Calculated properties

1. (100) surface of Si0.5Ge0.5 in the 2×1 reconstruction with one H at each end of every dimer, etch step F2(g) → F (on a further Si) + F (on the site's own Ge), with the surface's Si-Ge and Ge-Si parted, and Si-Ge formed (the first reaction of F2 near the Ge-Ge back bond of (*Ge)(*Si)(*SiH)GeH), at a site with one Ge that starts bonded to H at 1.54, Si at 2.40, Si at 2.46 and Ge at 2.44 Å, 1.22 nm² cell: r2SCAN+rVV10 (remark: one random arrangement of the alloy) Δμ_z per cell (surface with adsorbed products − initial surface, z pointing out of the surface) -0.29 e Å
2. the gas-phase oxidative addition Ir(Me-amd)(CO) + H2 → IrH2(Me-amd)(CO), Me-amd: N,N'-dimethylacetamidinate: CCSD(T)//ωB97X-D3(BJ) (remark: the same calculation in ωB97M-V missed its lab check on transition metals' reaction enthalpies) ΔH_r(T = 298 K) -188.5 kJ mol⁻¹
3. 4H-carborundum in P63mc, #186, pair made of a substitutional O impurity at the C site and a substitutional Ti impurity at the Si site, 4H polytype, charge +1, spin 1/2, on the hexagonal site of C and the quasi-cubic site of Si, about Cs symmetry, nucleus: Si with 4 C at 1.83 to 1.91 Å, 3.11 Å from the atom with the most spin, mean of 2 alike: DD-PBE0 on HSE06 geometries net unpaired spin inside the atomic Voronoi polyhedron 0.007 electrons
4. gaseous Te(NH2)(NHtBu), name: amido(tert-butylamido)tellurium: ωB97M-V without VV10//ωB97X-D3(BJ) (remark: not checked against measurements) isotropic static electronic polarizability 16.2 Å^3
5. Mn replacing Si at the coincidence heterointerface of the tetragonal polymorph of MoSi2, (110) face, and the Ta-terminated (0001) face of WC-prototype TaN, Si replaced by a solute atom 1.0 Å from the interface, coverage one solute per 0.71 nm², 4 and 9 surface cells matched, relative rotation 0.1°, TaN strained 2.8% and 2.5%: r2SCAN (remark: not checked against measurements; an idealized interface, with no sites tried inside the TaN) impurity segregation energy with respect to a substitutional lattice site in bulk MoSi2 (negative if bound) -1.11 eV
6. GaSb (F-43m) at a substitutional Cd doping level of 5.5×10²⁰ cm⁻³ (Ga-site dopant fraction x = 3.12%), periodic impurity array (q = 0), undoped r2SCAN+rVV10 latt. params., w/o SOC: LAK on r2SCAN geometries (remark: not checked against measurements) rms hole–impurity matrix element times supercell volume at momentum transfer 0.52 Å⁻¹, 0.30 eV from the band edge 86 eV Å³
7. amorphous CaMgSi2O6, reaction Si-O + NH3 → Si-NH2 + H-O of one molecule with one Si-O bond, at one 1.68 Å bond picked as typical, with the attacked Si bonded to 4 O, and the leaving O to 2 Si and 1 Mg at angles of 96° and 126° to the bond: r2SCAN+rVV10 (remark: barely checked against measurements; a learned potential made the glass; other bonds change too; probably about 0.2 eV too low, to judge by coupled cluster on molecules; the search is unsure in glasses with a metal; includes a lasting rearrangement of the glass) barrier height ΔE‡ relative to the infinitely separated molecule and glass 1.98 eV
8. Si3N4 (amorphous, surface NH2: 4.3 nm⁻², surface NH: 4.3 nm⁻²), band of the symmetric N-H stretch of hydrogen-bonded NH2 bonded to Si (one mode per cell) at the reacting site before the step N-H* + Hf(NMe2)4 → N-Hf(NMe2)3* + HNMe2, 1.2 nm² supercell: rev-vdW-DF2 (remark: such values missed their lab check in r2SCAN+rVV10; one small patch, and a learned potential made the glass) harm. freq. 3410 1/cm
9. pristine (100) face of MgO, ordered monolayer of the phosphonic acid C4H11O3P (R-PO(OH)2 → RPO3H* + H*, R = butyl, H* on a surface anion), surface density 3.25 molecules per nm², 2 in each cell: rev-vdW-DF2 (remark: this kind of calculation missed its lab check; such changes were mostly too negative) work function shift ΔΦ on coating (vacuum-level step, excluding band bending) 0.99 eV
10. a-HfSiO4, reaction Si-O + NH3 → Si-NH2 + H-O of one molecule with one Si-O bond, in the activated complex for reaction at Si in 4-fold O coordination, cleaving a typical 1.62 Å bond to O that links 2 Si at an angle of 138°: r2SCAN+rVV10 (remark: a learned potential made the glass; other bonds change too) Bader charge on the attacked Si atom 3.22 e, AIM charge on the departing oxygen atom -1.52 e, Bader effective charge of the N atom originating from the molecule -1.55 e, Bader charge of the transferred hydrogen 0.62 e
11. H3PO4 attack on a Hf(OH)3-OHf(OH)3 cluster representing HfO2 with Hf–O bond rupture in aqueous medium, 6 added explicit waters, c(etchant) = 1 mol/L, via initial addition of the new group to the metal: ωB97M-V/SMD//B3LYP-D4 (remark: this method missed its lab check; includes the metal's uptake of water; the metal may hold too few waters; forms with a further bridge, which can be much lower, were left out) Gibbs free energy of association of the separated reactants into the reactant complex at 25 °C -150.0 kJ mol⁻¹, ΔG of TS1 for Hf-O bond formation at 25 °C with respect to the separate reactants -116.8 kJ mol⁻¹, intermediate free energy referenced to the free reactants (bond not yet broken, entering group other than water bonded to the metal, 25 °C) -172.7 kJ mol⁻¹, Gibbs free energy of the product complex relative to the separated reactants at 25 °C -160.4 kJ mol⁻¹
12. hafnium zirconate in Pc, #7, pair made of a substitutional C impurity at the O site and a substitutional Si impurity at the Hf site, polar orthorhombic phase, Hf and Zr in alternate (001) planes, charge -1, spin 1/2, on the O site with 2 Hf and 2 Zr at a mean 2.19 Å, about C1 symmetry, nucleus: Si with 3 O at 1.67 to 1.74 Å and 1 C at 1.87 Å, part of the defect, 1.87 Å from the atom with the most spin: r2SCAN on HSE06 geometries (remark: this charge is never the stable one) net unpaired spin inside the atomic Voronoi polyhedron -0.001 electrons
13. gaseous GaBr3(CO), name: tribromo(carbonyl)gallium: binary-encounter-Bethe (BEB) theory on G0W0 levels//ωB97X-D3(BJ) (remark: not checked against measurements) total ionization cross section at an incident electron energy of 12 eV 0.795 Å², total ionization cross section at an incident electron energy of 15 eV 3.64 Å², total ionization cross section at an incident electron energy of 20 eV 7.88 Å², total ionization cross section at an incident electron energy of 30 eV 13.3 Å², total ionization cross section at an incident electron energy of 50 eV 17.3 Å², total ionization cross section at an incident electron energy of 70 eV 17.8 Å²
14. α-cristobalite SiO2(101) with a single-silanol density of 4.9 nm⁻², band of the Si-O stretch of O bonded to Hf and Si (mixed with the Hf-O stretch of O bonded to Hf and Si; one mode per cell) at the reacting site before the step O-HfCl3* + H2O2 → O-HfCl2(OOH)* + HCl (earlier: HfCl4 binds at O-H and loses Cl as HCl), 1.6 nm² supercell: PBEsol (remark: not checked against measurements) absolute IR intensity A per cell (E-field perpendicular to the surface) 340 km/mol
15. θ-aluminum(III) oxide, pair made of a substitutional Hf impurity at the Al site and an O vacancy, charge 0, spin 1/2, on the Al site with 6 O at a mean 1.93 Å and the O site with 3 Al at a mean 1.79 Å, about Cs symmetry, nucleus: O with 3 Al at 1.74 to 1.87 Å, 3.34 Å from the atom with the most spin, mean of 2 alike: PBEsol on HSE06 geometries ¹⁷O hyperfine coupling (A_xx + A_yy + A_zz)/3 -37.6 MHz, ¹⁷O anisotropic hfi parameter (A∥ − a)/2 -4.07 MHz, C_Q(¹⁷O) 3.74 MHz, net unpaired spin inside the atomic Voronoi polyhedron 0.035 electrons
16. amorphous 2:2:1 indium-gallium-zinc oxide, O atom (neighbours In at 2.02 Å (which has 5 O), In at 2.11 Å (6 O), In at 2.15 Å (6 O)), quenched structure 8, no defects, broadening of 1 eV, energy axis shifted so the ZnO peak matches experiment: r2SCAN with half a core hole (remark: not checked against measurements; a learned potential made the glass) O K-edge XAS peak cross-section (1st of 3 peaks) 1.14 Mb, O K-edge XAS peak cross-section (peak 2 of 3) 0.91 Mb, O K-edge NEXAFS cross section at the 3rd of 3 maxima 0.45 Mb